RbAgZrTe2S (P2_1/m, No. 11); r2SCAN; bandgap (r2SCAN, SOC not included): 0.23 eV
CsKMg2P2 (P4mm); r2SCAN+rVV10; me* in the ab plane: 0.29 m₀; electron effective mass me* along the c direction: 0.37 m₀
intermetallic PdAuZn2 (P4/mmm, No. 123); r2SCAN; ΔHf: -0.41 eV atom⁻¹
intermetallic Ca3Mg4 (P6_3/m, No. 176); r2SCAN; ΔHf: -0.01 eV atom⁻¹
FeTiAsO6 (P-31c, No. 163); HSE06; calculated electronic band gap: 3.19 eV
calcium nickel oxide CaNi2O4 (Pbcm, No. 57); r2SCAN+U; average volume per atom: 10.1 Å^3/atom
PbSbO2I (Cmcm, No. 63); r2SCAN + SOC; magnitude of the valence-band spin splitting: 0.00 meV; valence-band spin-splitting constant: 0.00 eV Å; energy separation of the spin-split conduction bands: 0.00 meV; conduction-band spin-splitting constant α: 0.00 eV Å
intermetallic Co3Ni4Ir2 (C2/m, No. 12); r2SCAN; number of electrons in occupied 3d states per Co atom: 7.7; centre of gravity of the occupied Co 3d states with respect to the Fermi energy: -2.93 eV; number of electrons in occupied 3d states per Ni atom: 8.8; centre of gravity of the occupied Ni 3d states with respect to the Fermi energy: -2.36 eV; number of electrons in occupied 5d states per Ir atom: 8.1; centre of gravity of the occupied Ir 5d states with respect to the Fermi energy: -3.59 eV
calcium silver fluoride Ca2Ag2F7 (C2/m, No. 12); r2SCAN; electric field gradient Vzz at Ag: -4.04 ×10²¹ V/m²; electric field gradient asymmetry η at the silver nucleus: 0.51; electric field gradient Vzz at Ca: -2.36 ×10²¹ V/m²; electric field gradient asymmetry η at the calcium nucleus: 0.28; absolute value of eQV_zz/h at the calcium nucleus: 2.32 MHz; maximum calcium nuclear quadrupole resonance (NQR) frequency: 0.494 MHz
intermetallic CrPd4Ag (Pmmm, No. 47); r2SCAN; number of electrons in occupied 3d states per Cr atom: 4.8; centre of gravity of the occupied Cr 3d states with respect to the Fermi energy: -1.81 eV; number of electrons in occupied 4d states per Pd atom: 9.4; centre of gravity of the occupied Pd 4d states with respect to the Fermi energy: -2.47 eV; number of electrons in occupied 4d states per Ag atom: 9.8; centre of gravity of the occupied Ag 4d states with respect to the Fermi energy: -4.30 eV
hafnium osmium silicide HfOsSi (P-62m, No. 189); r2SCAN; free-carrier plasma frequency: 4.34 eV; RMS Fermi velocity: 5.36 ×10⁵ m/s; ρ·λ: 14.9 ×10⁻¹⁶ Ω m²; smallest intraband plasma frequency: 2.51 eV; largest principal plasma frequency: 6.63 eV; ρλ along the most favorable axis: 6.93 ×10⁻¹⁶ Ω m²
Tl2HgGeCl6 (P-1); r2SCAN+rVV10; formation energy relative to the convex hull: 64 meV atom⁻¹; cohesive energy: 2.75 eV atom⁻¹; calculated density: 5.45 g/cm³; formation energy per atom including spin-orbit coupling: -0.973 eV atom⁻¹
C7H11NO7 (P21); r2SCAN+rVV10; C46: 1.4 GPa
AlSnTaO6 (P-31c); r2SCAN; dNN(Al–O): 1.91 Å; dNN(Ta–O): 1.98 Å; dNN(Sn–O): 2.09 Å
intermetallic Ti2Rh3Pd3 (Pmmm, No. 47); r2SCAN; unscreened intraband plasma energy: 4.64 eV; minimum Drude plasma frequency over polarization directions: 4.04 eV; energy of the lowest plasmon mode: 9.31 eV; solar energy absorption of an opaque layer: 36 %; luminous transmittance of a 10 nm thick film: 8 %; width of the energy range where the principal components of Re ε differ in sign: 0.00 eV
rubidium thallium bromide RbTl3Br4 (Cmmm, No. 65); r2SCAN shifted to the HSE06 gap + SOC; refractive index extrapolated to infinite wavelength: 2.07; optical permittivity ε_opt: 4.29; real part of the complex refractive index at 589 nm: 2.19; Δn(λ → ∞): 0.004; birefringence at 589 nm: 0.004; direct-transition absorption onset at α = 1 × 10⁴ cm⁻¹: 2.79 eV